Calculated properties

HSE06 hybrid DFT predicts that Ni on S's site in free-standing monolayer 2H-MoS2 (remark: may be a broken-symmetry spin state; such sites, shapes and spins missed their lab check) has a total spin magnetisation (q = 0) of 0.0 Bohr magnetons.
HSE06 hybrid DFT predicts that Sn on Ga's site with added H near the interface of amorphous SiO2 on amorphous InGaZnO4 (0.2 Å into the amorphous InGaZnO4 from interface 1) (remark: one site in one model) has a spin-only total magnetic moment of the supercell, charge state 0 of 0.00 Bohr magnetons.